Simulation summary

crystal & case & functional & remark & net growth per cycle (GPC) of Mo at 300 °C [atoms/nm²] \\
\hline
thermal ALD Mo on Mo(110), pulse sequence MoCl₄ → HI → H₂ & doses: 10 Pa for 2 s then 100 Pa for 10 s then 100 Pa for 10 s, with 5 s purges & a mean-field microkinetic model on RPBE//rev-vdW-DF2 (worse than guessing on published processes) & this model missed its lab check; self-limited growth & 0.44 \\